Formula	Theory	VBM of OsAl$_2$ relative to GaAs [eV]	CBM of OsAl$_2$ relative to GaAs [eV]
I4/mmm OsAl2(110) on F-43m GaAs(111)B	r2SCAN+rVV10 with HSE06 band edges	0.278	0.00617